Computed values

1. RuRh$_{4}$ intermetallic in I4/m, no. 87, (110) slab: r2SCAN surface energy 2.82 J/m²
2. strontium gallium germanide SrGaGe in P6$_{3}$/mmc, no. 194, (0001) slab: r2SCAN+rVV10 surface energy 0.99 J/m²
3. Mg3ZnTe4 in P-43m, (110) surface, atoms: as cut: band alignment in G0W0 (on r2SCAN's bands) (remark: from the mean of two faces 0.4 eV apart) ionisation energy by G0W0 6.26 eV, electron affinity by G0W0 2.77 eV
4. scandium rhodium oxide ScRhO$_{3}$ in P2$_{1}$/c, no. 14: r2SCAN volume 10.4 Å³ per atom